Computed values

| Crystal | Case | Method | Remark | Isotropic component of the ¹⁷⁷Hf hyperfine tensor [MHz] | ¹⁷⁷Hf anisotropic hyperfine parameter b (A∥ = a + 2b) [MHz] |
|---|---|---|---|---|---|
| m-hafnium(IV) oxide | Ru interstitial, charge +2, spin 1, about Ci symmetry, nucleus: Hf with 7 O at 2.04 to 2.21 Å, 2.97 Å from the atom with the most spin, mean of 2 alike | DD-PBE0 on HSE06 geometries | hardly checked against measurements for such a metal; the ground state is unsure; the isotropic part lacks core polarization | 3.27 | -0.16 |